Computed values

DFT-LDA predicts that an atomically thin sheet of WSSe has a theoretical maximum bandgap in the neighbourhood of the Fermi energy of 1.831 eV and a theoretical energy gap between occupied and unoccupied states of 1.831 eV.